Calculated properties

SrPtSi (P2₁3), barium dopant on a strontium site (BaSr), site fraction 1/8 | DFT-PBEsol | DOS within ~0.4 eV of EF: 0.254 states/eV per atom
NbPdSi (Pnma) | DFT-PBE | DOS within ~0.4 eV of EF: 0.566 states/eV per atom
Sc₂YInO₆ (R3) | DFT (LDA) | E_form: -3.4 eV atom⁻¹
ScInNb2S4Se4 (Cm), sheet, 2 layers | r²SCAN+rVV10 | cleaving energy: 0.3 J/m²
HfZrNbGeO₈ (P222) | MACE-MPA-0 (machine-learned potential) | bulk modulus K: 218 GPa
stibiocolumbite (SbNbO₄), tin dopant on an antimony site (SnSb), 12.5% Sn-doped | DFT-PBEsol | net magnetic moment of the simulation cell (spin only): 1 Bohr magnetons | largest local magnetic moment (spin contribution): 0.106 Bohr magnetons
SnSiC₂ (P4̄m2) | SCAN | computed electronic band gap: 1.4 eV
SnGe2SiO8 (C2/m), Cl substituting for O (next to 2 Ge and 1 Si), 12.5% Cl | DFT-r2SCAN | unit-cell edge length a: 9.760 angstrom | b-axis length: 5.887 angstrom | unit-cell parameter c: 4.924 angstrom | mean distance between the dopant and its 3 nearest neighbours: 2.484 angstrom | atomic volume change ΔΩ/Ω0: 19.92 %
Ru₂Ir(100) (Immm), 5.4 Å thick film | DFT-r2SCAN | specific surface energy: 3.1 J/m²
cinnabar-type HgSe(101̄0), 13.5 Å thick film | DFT (LDA) | computed electronic band gap: 1.0 eV [expt.: bulk HgSe (F-43m): band gap 0.0 eV (zero-gap material)]
GaAsP2Se6 (R3), sheet, 1 layer | PET-OMAD-S (machine-learned potential) (remark: doubtful: it includes the strain energy of another functional's geometry) | E_form: -0.1 eV atom⁻¹
GaN, (110) film, about 8 Å thick, with Al for the outermost Ga | HSE06@PBE | computed electronic band gap: 2.7 eV
MoTe₂, 2D sheet | DFT-PBEsol | unit-cell edge length a: 3.492 angstrom | thickness excluding van der Waals radii: 3.607 angstrom
TaAg₃(111) (Pm3̄m), 7.2 Å thick film | WC | DOS within ~0.2 eV of EF: 1.817 states/eV per atom
As₃SbSe₃Te₃, 2D sheet | DFT-PBEsol | E_form: 0.0 eV atom⁻¹
HfZrSe4 (I-4m2), (100) surface, 7.9 Å film | DFT-PBEsol | ionization potential: 5.4 eV
In₂GaAs₃ (P3m1) | DFT-r2SCAN | mean atomic volume: 27 Å³ per atom
PbCdSSe (R3m), antimony dopant on a lead site (SbPb), site fraction 1/7 | DFT-r2SCAN (remark: doubtful) | substitutional energy: 1.6 eV
Pb₆SnS₇ (R3̄m), phosphorus dopant on a sulfur site (PS) (site 1 of 4), 4.76% P-doped | DFT-PBE | unit-cell edge length a: 4.218 angstrom | unit-cell parameter c: 72.39 angstrom | mean distance between the dopant and its 6 nearest neighbours: 2.880 angstrom | atomic volume change ΔΩ/Ω0: -0.530 %
In₂AlP₂Sb (Imm2), neutral indium-site vacancy (VIn) (next to 4 P), simulation box of 30 atoms | DFT-PBEsol (remark: doubtful: the moment doesn't fit the electron count, so bands are partly filled on this k-mesh) | net magnetic moment of the simulation cell (spin only): 0.597 Bohr magnetons | largest local magnetic moment (spin contribution): 0.047 Bohr magnetons
TiAs (P63/mmc), (11-20) surface, 7.3 Å film | PW91 | computed electronic band gap: 0.0 eV
FeNiB, thin (010)-oriented layer, ~8 Å thick ({100} of the parent tetragonal lattice) | DFT-PBEsol | DOS within ~0.2 eV of EF: 0.800 states/eV per atom | spin polarization near the Fermi level: -48.92 % | largest local magnetic moment (spin contribution): 2.406 Bohr magnetons
Ta₄NbMo₃C₆ (Pm) | DFT-PBE (remark: doubtful: it includes the strain energy of another functional's geometry) | enthalpy of mixing ΔH_mix from the R3m end members Ta₂Nb₂C₃ and Ta₂Mo₂C₃: -43.91 meV per atom
AsNbS₄ (Cm), 2D sheet, layer number N = 1 | DFT-PBEsol (remark: doubtful) | DOS within ~0.2 eV of EF: 0.146 states/eV per atom
Cd₂ZnSeTe₂ (Imm2) | PBE0@PBE | computed electronic band gap: 2.2 eV
TiMo₃N₂ (Imm2) | PW91 | DOS within ~0.2 eV of EF: 0.381 states/eV per atom
GeSi₃C₃Sn (P3m1), neutral carbon-site vacancy (VC) (next to 1 Si), simulation box of 32 atoms | GFN1-xTB (tight binding) | DOS within ~0.4 eV of EF: 0.245 states/eV per atom
GaAlN₂(112̄0) (P3m1), 6.3 Å thick film | HSE06@PBE | computed electronic band gap: 3.5 eV
MgO (Fm3̄m), neutral interstitial hydrogen (Hᵢ), 32-atom simulation cell, Mg-rich chemical potentials | WC (remark: doubtful: it includes the strain energy of another functional's geometry) | formation enthalpy: 3.6 eV
NiO₈ICl (R3), 2D sheet, layer number N = 1 | r²SCAN+rVV10 | largest local magnetic moment (spin contribution): 1.657 Bohr magnetons
Co₂NiSi₆(100) (Immm), 5.7 Å thick film | DFT-PBE | avg. NN distance rNN: 2.307 angstrom | film thickness (nucleus to nucleus): 3.825 angstrom | shortest interatomic contact: 2.296 angstrom
Sn₂SiGe₃ (P3m1), neutral silicon-site vacancy (VSi) (next to 4 Sn), 36-atom cell, chemical potentials of the pure elements | WC (remark: doubtful: it includes the strain energy of another functional's geometry) | formation enthalpy: 0.8 eV